Computed values

formula & space group & system & method & remark & result \\
\hline
trigonal Mn$_9$SiGe$_2$ & P$\bar{3}$m1 & - & HSE & doubtful: the cell isn't fully relaxed & density of states within about 0.4 eV of the Fermi level 0.540 states/eV per atom; spin polarisation near the Fermi level -53.71 %; largest spin moment on one atom 4.324 μB; energy of mixing from Mn3Ge and Mn3Si in the Pm-3m structure 3.815 meV/atom \\
famatinite-type Cu$_3$AsSe$_4$ & - & substitutional Mo on the As site, substitution level 1/4 & r²SCAN & - & density of states within about 0.4 eV of the Fermi level 0.330 states/eV per atom \\
tetragonal Pd$_2$AgSn & P4/mmm & neutral Pd-on-Sn antisite, simulation box of 32 atoms & GGA-PBEsol & - & density of states within about 0.4 eV of the Fermi level 0.390 states/eV per atom \\
tetragonal Sc$_2$Ru$_4$GaAl & P4/mmm & substitutional Cd on the Ga site, substitution level 1/4 & HSE & - & density of states within about 0.4 eV of the Fermi level 0.714 states/eV per atom \\
rhombohedral LaYGeSe & R3m & substitutional Si on the Ge site, substitution level 1/7 & HSE & doubtful: the average over energy may be far from the value at the Fermi level itself, and can even change the other way & density of states within about 0.4 eV of the Fermi level 0.189 states/eV per atom \\
RuGa2Al6 & P31m & - & HSE & - & density of states within about 0.4 eV of the Fermi level 0.210 states/eV per atom \\
Hf3Se & Cmcm & Sn substituting for Hf (15-fold site), 1 in 18 & r2SCAN+SOC & - & density of states within about 0.4 eV of the Fermi level 0.603 states/eV per atom \\
trigonal Hf$_4$ZrSe$_5$Te$_5$ & P3m1 & neutral vacant Se site (site 3 of 5), simulation box of 45 atoms & r2SCAN+rVV10 & - & density of states within about 0.4 eV of the Fermi level 0.302 states/eV per atom \\